Computed values

Calculations on Rh2MoO6 in P42/mnm (r2SCAN structure) with r2SCAN + Boltzmann transport with a constant mean free path (remark: this method missed its lab check; it has a gap, or nearly one, in some functional, so may be no metal; the mean Hall coefficient's sign depends on the scattering that is assumed) yield an initial slope dρ_H/dB of the ordinary Hall resistivity for B ∥ a at 295 K (negative if electron-like) of 16.7 ×10⁻¹⁰ m³/C, an ordinary weak-field Hall coefficient at 295 K with the field along the c axis (negative for electron-like carriers) of -3.62 ×10⁻¹⁰ m³/C and a directionally averaged low-field Hall coefficient R$_0$ at T = 295 K of 9.91 ×10⁻¹⁰ m³/C.
With HSE06 + Boltzmann transport with a constant relaxation time, we obtain for ZrTe (zirconium monotelluride) in P$\bar{6}$m2 (cell and coordinates from the r²SCAN meta-GGA) (remark: the same calculation in r2SCAN missed its lab check on Hall coefficients for a constant mean free path; its Fermi surface is small, so slight doping could change this greatly; a component's sign depends on the scattering that is assumed) an initial slope dρ_H/dB of the ordinary Hall resistivity for B ∥ a at 295 K (negative if electron-like) of 384 ×10⁻¹⁰ m³/C, an ordinary weak-field Hall coefficient at 295 K with the field along the c axis (negative for electron-like carriers) of 212 ×10⁻¹⁰ m³/C and a directionally averaged low-field Hall coefficient R$_0$ at T = 295 K of 327 ×10⁻¹⁰ m³/C.
Calculations on LaPdSn2 in Cmcm (r2SCAN structure, axes a < c < b) with PBEsol + Boltzmann transport with a constant mean free path (remark: the same calculation in r2SCAN missed its lab check; a component's sign depends on the scattering that is assumed; so anisotropic that a polycrystal's value can lie far from the mean) yield an initial slope dρ_H/dB of the ordinary Hall resistivity for B ∥ a at 295 K (negative if electron-like) of 7.39 ×10⁻¹⁰ m³/C, a low-field Hall coefficient R$_0$ for H ∥ b at T = 295 K of 1.66 ×10⁻¹⁰ m³/C, an ordinary weak-field Hall coefficient at 295 K with the field along the c axis (negative for electron-like carriers) of -0.118 ×10⁻¹⁰ m³/C and a directionally averaged low-field Hall coefficient R$_0$ at T = 295 K of 2.98 ×10⁻¹⁰ m³/C.
With HSE06 + Boltzmann transport with a constant mean free path, we obtain for SrPd$_2$Sb$_2$ in P4/nmm (cell and coordinates from the r²SCAN meta-GGA) (remark: the same calculation in r2SCAN missed its lab check; so anisotropic that a polycrystal's value can lie far from the mean) an initial slope dρ_H/dB of the ordinary Hall resistivity for B ∥ a at 295 K (negative if electron-like) of 1.95 ×10⁻¹⁰ m³/C, an ordinary weak-field Hall coefficient at 295 K with the field along the c axis (negative for electron-like carriers) of -1.92 ×10⁻¹⁰ m³/C and a directionally averaged low-field Hall coefficient R$_0$ at T = 295 K of 0.662 ×10⁻¹⁰ m³/C.
With LAK + Boltzmann transport with a constant relaxation time, we obtain for BaHg$_2$Tl$_2$ in P4$_2$/mnm (cell and coordinates from the r²SCAN meta-GGA) (remark: the same calculation in r2SCAN missed its lab check on Hall coefficients for a constant mean free path; the mean Hall coefficient's sign depends on the scattering that is assumed) an initial slope dρ_H/dB of the ordinary Hall resistivity for B ∥ a at 295 K (negative if electron-like) of -0.473 ×10⁻¹⁰ m³/C, an ordinary weak-field Hall coefficient at 295 K with the field along the c axis (negative for electron-like carriers) of 0.298 ×10⁻¹⁰ m³/C and a directionally averaged low-field Hall coefficient R$_0$ at T = 295 K of -0.216 ×10⁻¹⁰ m³/C.
With r2SCAN with spin–orbit coupling + Boltzmann transport with a constant relaxation time, we obtain for MgCu2-type ZrW$_2$ (cell and coordinates from the r²SCAN meta-GGA) (remark: the same calculation in r2SCAN missed its lab check on Hall coefficients for a constant mean free path; the mean Hall coefficient's sign depends on the scattering that is assumed) an ordinary Hall effect (OHE) coefficient at 295 K (weak field, negative for electrons) of 1.14 ×10⁻¹⁰ m³/C.
With r2SCAN + Boltzmann transport with a constant relaxation time, we obtain for LaAu in Cmcm (r2SCAN structure, axes a < c < b) (remark: this method missed its lab check on Hall coefficients for a constant mean free path; the mean Hall coefficient's sign depends on the scattering that is assumed) an initial slope dρ_H/dB of the ordinary Hall resistivity for B ∥ a at 295 K (negative if electron-like) of -2.03 ×10⁻¹⁰ m³/C, a low-field Hall coefficient R$_0$ for H ∥ b at T = 295 K of -2.37 ×10⁻¹⁰ m³/C, an ordinary weak-field Hall coefficient at 295 K with the field along the c axis (negative for electron-like carriers) of -1.70 ×10⁻¹⁰ m³/C and a directionally averaged low-field Hall coefficient R$_0$ at T = 295 K of -2.03 ×10⁻¹⁰ m³/C.
With r2SCAN + Boltzmann transport with electron-phonon scattering, we obtain for CrGa4 in Im-3m (remark: this method missed its lab check on Hall coefficients for a constant mean free path) an ordinary Hall effect (OHE) coefficient at 295 K (weak field, negative for electrons) of 35.5 ×10⁻¹⁰ m³/C and a phonon-limited Hall mobility μ$_H$ at 295 K of 160 cm²/Vs.
Calculations on Mg (elemental magnesium) in Im$\bar{3}$m (cell and coordinates from the r²SCAN meta-GGA) with LAK + Boltzmann transport with a constant relaxation time (remark: the same calculation in r2SCAN missed its lab check on Hall coefficients for a constant mean free path; the lattice has imaginary phonons at 295 K in one or more functionals) yield an ordinary Hall effect (OHE) coefficient at 295 K (weak field, negative for electrons) of -0.318 ×10⁻¹⁰ m³/C.
Calculations on fcc lanthanum metal (cell and coordinates from the r²SCAN meta-GGA) with HSE06 + Boltzmann transport with a constant mean free path (remark: the same calculation in r2SCAN missed its lab check; the structure isn't fully relaxed; the lattice has imaginary phonons at 295 K in one or more functionals) yield an ordinary Hall effect (OHE) coefficient at 295 K (weak field, negative for electrons) of 0.533 ×10⁻¹⁰ m³/C.
Calculations on body-centered cubic elemental potassium with r2SCAN + Boltzmann transport with electron-phonon scattering (remark: this method missed its lab check on Hall coefficients for a constant mean free path) yield an ordinary Hall effect (OHE) coefficient at 295 K (weak field, negative for electrons) of -4.79 ×10⁻¹⁰ m³/C and a phonon-limited Hall mobility μ$_H$ at 295 K of 140 cm²/Vs.
Calculations on LaRuGe3 in I4mm (r2SCAN structure) with r2SCAN with spin–orbit coupling + Boltzmann transport with a constant relaxation time (remark: the same calculation in r2SCAN missed its lab check on Hall coefficients for a constant mean free path) yield an initial slope dρ_H/dB of the ordinary Hall resistivity for B ∥ a at 295 K (negative if electron-like) of 2.31 ×10⁻¹⁰ m³/C, an ordinary weak-field Hall coefficient at 295 K with the field along the c axis (negative for electron-like carriers) of 3.59 ×10⁻¹⁰ m³/C and a directionally averaged low-field Hall coefficient R$_0$ at T = 295 K of 2.74 ×10⁻¹⁰ m³/C.
With HSE06 + Boltzmann transport with a constant mean free path, we obtain for BaAu2Sn2 in P4/nmm (r2SCAN structure) (remark: the same calculation in r2SCAN missed its lab check; so anisotropic that a polycrystal's value can lie far from the mean) an initial slope dρ_H/dB of the ordinary Hall resistivity for B ∥ a at 295 K (negative if electron-like) of 3.99 ×10⁻¹⁰ m³/C, an ordinary weak-field Hall coefficient at 295 K with the field along the c axis (negative for electron-like carriers) of -1.75 ×10⁻¹⁰ m³/C and a directionally averaged low-field Hall coefficient R$_0$ at T = 295 K of 2.08 ×10⁻¹⁰ m³/C.
Calculations on YCu$_2$Sn$_2$ in P4/nmm (cell and coordinates from the r²SCAN meta-GGA) with LAK + Boltzmann transport with a constant mean free path (remark: the same calculation in r2SCAN missed its lab check) yield an initial slope dρ_H/dB of the ordinary Hall resistivity for B ∥ a at 295 K (negative if electron-like) of 2.88 ×10⁻¹⁰ m³/C, an ordinary weak-field Hall coefficient at 295 K with the field along the c axis (negative for electron-like carriers) of 2.74 ×10⁻¹⁰ m³/C and a directionally averaged low-field Hall coefficient R$_0$ at T = 295 K of 2.84 ×10⁻¹⁰ m³/C.
With HSE06 + Boltzmann transport with a constant mean free path, we obtain for thiospinel CuIr$_2$S$_4$ in Fd$\bar{3}$m (cell and coordinates from the r²SCAN meta-GGA) (remark: the same calculation in r2SCAN missed its lab check; the mean Hall coefficient's sign depends on the scattering that is assumed) an ordinary Hall effect (OHE) coefficient at 295 K (weak field, negative for electrons) of 1.26 ×10⁻¹⁰ m³/C.
With PBEsol + Boltzmann transport with a constant relaxation time, we obtain for Sc$_3$RuC$_4$ in C2/m (structure optimized with r2SCAN, axes chosen so that a > c > b) (remark: the same calculation in r2SCAN missed its lab check on Hall coefficients for a constant mean free path; the mean Hall coefficient's sign depends on the scattering that is assumed; so anisotropic that a polycrystal's value can lie far from the mean) a directionally averaged low-field Hall coefficient R$_0$ at T = 295 K of 3.21 ×10⁻¹⁰ m³/C.